Calculated properties

1. AgCdSbSe4 (I-4): r²SCAN+rVV10 E_form -0.3 eV per atom
2. Be2(NH3)B4N4F4 (P3): r²SCAN+rVV10 E_form -1.9 eV per atom